| crystal | space group | method | compression modulus [GPa] |
|---|---|---|---|
| Ag2InAsSe4 | P1, triclinic | r2SCAN+rVV10 | 41 |
| CaW2B6 | Immm, orthorhombic | r2SCAN | 237 |
| Ag2TeO4 | C2/m | r2SCAN | 108 |
| ScPt7 | Fm-3m, cubic | r2SCAN | 242 |